Calculated properties

In2CuNiPd (space group P3m1, #156), neutral Ni vacancy (V_Ni), 30-atom cell, from the pure elements by MACE-MPA-0 (machine-learned potential) → formation energy E_f 0.10 eV